Q: What does r2SCAN on HSE06 geometries give for N on O's site in monoclinic ZrO2 [P21/c] (charge +2, spin 1/2, on the O site with 3 Zr at a mean 2.09 Å, about C1 symmetry, nucleus: O with 1 N at 1.38 Å and 3 Zr at 2.29 to 2.30 Å, 1.38 Å from the atom with the most spin)?
A: The C<sub>Q</sub>(¹⁷O) is -11.4 MHz and the Voronoi spin population of the atom is 0.128 electrons.

Q: What does r2SCAN meta-GGA give for an In atom (bonded to 4 O; 2.60 Å from the defect) at interstitial H (charge -1; as a hydroxyl; nearest metals In at 2.6 Å, In at 2.8 Å, In at 2.8 Å, In at 2.9 Å and Ga at 3.0 Å) in a-In-Ga-O (cation ratio In:Ga = 3:1) (remark: not checked against measurements; a learned potential made the glass; the structure isn't a minimum in HSE06; it may ionize in a larger cell; metals trap two of the electrons, and in HSE06 such forms are almost never as stable as charge +1; includes a lasting rearrangement of the glass; without the cell's charged background, about 0.2 eV higher per unit of positive charge; with the core hole its sign may differ)?
A: The In 1s binding energy shift without final-state effects, relative to the In average in the defect-free film is 0.62 eV and the ΔE<sub>B</sub>(In 1s, initial state) with respect to the same site in the defect-free cell is 0.08 eV.

Task: estimate the r2SCAN-D4/SMD//B3LYP-D4 with no outer waters result for the ligand exchange [Cu(H<sub>2</sub>O)<sub>6</sub>]²⁺ + C<sub>2</sub>H<sub>2</sub>N<sub>3</sub>⁻ ⇄ [Cu(C<sub>2</sub>H<sub>2</sub>N<sub>3</sub>)(H<sub>2</sub>O)<sub>4</sub>]⁺ + 2 H<sub>2</sub>O in aqueous medium (ligand, in any protonation state: 1,2,3-triazole) (remark: the same calculation in ωB97M-V/SMD missed its lab check; the method's mean absolute error on like measurements is 8.8 log units).
Answer: base-10 logarithm of the binding constant K at 25 °C 15.5

Q: What does r2SCAN meta-GGA give for S replacing Si at the Σ11 (113)[1-10] STGB in fluorite-structure CoSi<sub>2</sub> (substituting for Si 0.9 Å from the boundary plane, one solute atom per 0.94 nm²) (remark: not checked against measurements)?
A: The ΔE<sub>seg</sub> from a substitutional site in bulk CoSi<sub>2</sub> (negative = attractive) is -0.35 eV.

Task: estimate the DFT-LDA result for wurtzite AlN with B on 12.5% of the cation sites and La on 12.5% of the cation sites (stress-free, one quasi-random Al36B6La6N48 cell, single domain) (remark: the same calculation in r2SCAN+rVV10 missed its lab check).
Answer: d33,f (clamped film, along c) 6.42 pm/V

Task: estimate the DD-r2SCAN + one-dimensional multiphonon theory with HSE06 coupling result for Li on Zn's site next to a vacancy of In in InGaZnO4 [P2/m] (with its cations ordered, on the In site with 6 O neighbours at a mean 2.19 Å, net spin 2 μB at charge -2 and 1 μB at charge -3) (remark: one charge is never the lowest (negative U); the pair isn't bound at some charges; such values missed their lab check badly, and real capture can be far faster).
Answer: electron capture cross section by direct multiphonon emission at 300 K for the defect in charge state -2 1.1e-19 cm²

Task: estimate the HSE06 ΔSCF on r2SCAN+rVV10 geometries result for a C atom (in C2H6AlO; bonded to 3 H and C) of the adsorbed product of the step O-AlEt2* + H2O → O-AlEt(OH)* + C2H6 (earlier: AlEt3 monomer binds at O-H and loses Et as C2H6) on hydroxylated α-Al<sub>2</sub>O<sub>3</sub>(0001) slab carrying 15.3 bridging OH groups per square nanometer of surface (coverage 0.73 per nm²) (remark: its lab check passed, but had no case like this; the product may have lower forms).
Answer: C 1s BE (vs. E<sub>vac</sub> of the adsorbate-free surface, one-point calibration to experiment) 288.94 eV

Task: estimate the r2SCAN+rVV10 result for bare TaN(100) in the cubic structure following oxygen adsorption, 20.8 × 10¹⁴ cm⁻² O added (0.77 nm² cell) (remark: a rebuilt layer, which a real surface needn't reach; from a provisional projection; r2SCAN+rVV10's magnetism here may be an artefact; the slab may be too thin; the starting surface has a lower form).
Answer: pre-modification mean ICOHP of the back bonds to N that survive, at surface Ta that becomes bonded to 1 added O -3.91 eV and ⟨ICOHP⟩ of intact Ta–N backbonds, after modification, surface Ta with 1 added O -4.02 eV

Q: What does a collision-limit estimate on ωB97M-V//PBE0-D3(BJ) give for the gas-phase reaction Hf(OtBu)4 → Hf(OtBu)3 + OtBu (remark: not checked against measurements)?
A: The upper bound on log10(k∞/s⁻¹) at 200 °C is -35.8, the upper bound on log10(k∞/s⁻¹) at 300 °C is -26.1 and the upper bound on log10(k∞/s⁻¹) at 400 °C is -19.2.

Q: What does scalar-relativistic ωB97M-V give for a neutral Se atom interacting with a neutral Pb atom in vacuum (lowest electronic state found, relative to the separate atoms) (remark: not checked against measurements; lacks spin-orbit coupling, which matters here)?
A: The interatomic potential at 1.1 Å is 152.1 eV, the interatomic potential at 1.2 Å is 97.57 eV, the interatomic potential at 1.3 Å is 62.98 eV, the interatomic potential at 1.4 Å is 40.41 eV, the interatomic potential at 1.5 Å is 25.33 eV and the interatomic potential at 1.6 Å is 15.13 eV.

Task: estimate the r2SCAN + spin-orbit coupling result for Li<sub>2</sub>MgPb [Fm-3m, #225] (r2SCAN structure).
Answer: average Fermi velocity 9.03 ×10⁵ m/s

Q: What does B2GP-PLYP-D3(BJ)//ωB97X-D3(BJ) give for electron-impact cracking of GeH<sub>3</sub>(OH) gas to GeH<sub>2</sub>(OH)⁺ + H + 2e⁻ (remark: not checked against measurements)?
A: The thermochemical reaction threshold ΔE(0 K) is 10.92 eV.

Q: What does HSE06 hybrid DFT give for B<sub>i</sub> in anatase O<sub>2</sub>Ti [I4<sub>1</sub>/amd, #141]?
A: The closest boron–oxygen distance, charge state +3 is 1.37 Å.

Task: estimate the harmonic transition-state theory on r2SCAN+rVV10//rev-vdW-DF2 result for the reaction Rh(CH2CCH2)* → Rh* + CH2CCH2* on Si-terminated MnP-type RhSi(011) (axes b < a < c) (remark: the same calculation in rev-vdW-DF2 missed its lab check on barriers; a much lower path may exist).
Answer: log10(k<sub>1</sub>/s⁻¹), forward step, T = 200 °C -0.2, log10(k<sub>1</sub>/s⁻¹), forward step, T = 300 °C 2.2, log10(k<sub>1</sub>/s⁻¹), forward step, T = 400 °C 3.9 and log10 of the site-normalized backward rate constant in s⁻¹ at unit coverages, 300 °C 7.3

Task: estimate the a collision-limit estimate on ωB97M-V//PBE0-D3(BJ) with Lindemann falloff result for the gas-phase reaction AlH2(CH2CHCH2) → AlH(CH2CHCH2) + H (remark: not checked against measurements).
Answer: decadic logarithm of the maximum rate coefficient in s⁻¹ at 300 °C in 100 Pa of N<sub>2</sub> -15.3

Task: estimate the r2SCAN ΔSCF on r2SCAN+rVV10 geometries result for an O atom (bonded to 2 Si of the surface; accepting an H bond from O) of reacted H2O2 (split into O (on Si) and H2O (with no bond to the surface)) on Si(100)-(2×1), with one H on each dimer atom (coverage 0.85 per nm²) (remark: other products may be lower).
Answer: O 1s BE (vs. E<sub>vac</sub> of the adsorbate-free surface, one-point calibration to experiment) 536.19 eV

Task: estimate the PBEsol + transition-state theory with r2SCAN vibrations result for Cu<sub>i</sub> in AlCu<sub>3</sub> [Pmmn, #59] (with the a axis shorter than b) (remark: the same calculation in r2SCAN missed its lab check on diffusion in compounds; the barrier is too low for transition-state theory).
Answer: log₁₀ of the defect's own diffusivity parallel to b (cm²/s, not multiplied by defect concentration) at 300 °C -2.3

Q: What does PBE0-D3(BJ)//ωB97X-D3(BJ) give for the GeFCl + F⁻ channel of DEA to gaseous GeF<sub>2</sub>Cl (remark: not checked against measurements)?
A: The thermochemical reaction threshold ΔE(0 K) is -0.20 eV.

Q: What does RPBE//rev-vdW-DF2 give for the MoSi<sub>2</sub>(10-11) surface reaction MoOCl<sub>2</sub>* → MoCl<sub>2</sub>* + O* (hexagonal crystal structure, Si-terminated slab) (remark: this method puts whole depositions too far uphill; a bond is so stretched that an adsorbate may be little more than its pieces)?
A: The Δ<sub>r</sub>E for separately adsorbed species is -0.04 eV.

Task: estimate the transition-state theory on HSE06-D3(BJ)//r2SCAN+rVV10 result for the reaction BuNH2 → C4H11N* (in which the surface's N-Si bond parts; BuNH2 = butylamine) on NH<sub>2</sub>/NH-terminated amorphous Si<sub>3</sub>N<sub>4</sub> (4.3 NH<sub>2</sub>/nm², 4.3 NH/nm²) (1.16 nm² cell, gas at 10 Pa) (remark: r2SCAN+rVV10 missed its lab check on sticking probabilities; its edge-sharing tetrahedra may be unusually reactive; one patch of a glass that a learned potential made; other bonds change too; the product can fall back, so it assumes a further step that takes 1 s; the slab has a lower form).
Answer: log10 of the net rate per site in s⁻¹ at 150 °C, for this reaction in the absence of competing ones -3.5, log10 of the net rate per site in s⁻¹ at 250 °C, for this reaction in the absence of competing ones -3.1, log10 of the net rate per site in s⁻¹ at 350 °C, for this reaction in the absence of competing ones -4.0 and log10 of the net rate per site in s⁻¹ at 450 °C, for this reaction in the absence of competing ones -5.4

Q: What does r2SCAN+rVV10 give for w-AlN:Sc with Sc at 8.33% of cation sites ((0001) film at +3% biaxial strain, one quasi-random Al44Sc4N48 cell)?
A: The mass per unit volume is 3.195 g/cm³, the effective polar phonon frequency perpendicular to the c axis is 614 1/cm and the effective polar phonon frequency along c is 544 1/cm.

Task: estimate the LAK + Landauer transport result for C at the Σ19 (116)[1-10] symmetric tilt grain boundary in bcc Mo (interstitial, 1.63 solute atoms per nm²) (remark: the same calculation in r2SCAN missed its lab check on pure metals' clean boundaries; may not be converged).
Answer: RA_doped − RA_clean -0.092 fΩ m², AR 0.805 fΩ m², average reflection probability R 48.9 % and area-normalised Landauer conductance, G/A 0.6079 ×10¹⁵ S/m²

Task: estimate the ωB97M-V//ωB97X-D3(BJ) result for the gas-phase dissociative electron attachment e⁻ + SnMe2(OH) → SnMe2 + OH⁻ (remark: not checked against measurements).
Answer: thermochemical reaction threshold ΔE(0 K) 1.11 eV

Q: What does rev-vdW-DF2 on r2SCAN+rVV10 geometries give for the reaction Si-H + CH3OH → Si-OCH3 + H2 of one molecule with one Si-H bond in amorphous hydrogenated silicon carbonitride (a-SiCN:H) containing 39 at.% hydrogen (Si<sub>36</sub>N<sub>22</sub>C<sub>28</sub>H<sub>54</sub> model) (at the bond with the lowest transition state found) (remark: barely checked against measurements; the glass is a bond-switching model; probably about 0.2 eV too low, to judge by coupled cluster on molecules)?
A: The activation energy relative to the molecule's lowest-energy state next to the bond is 1.45 eV.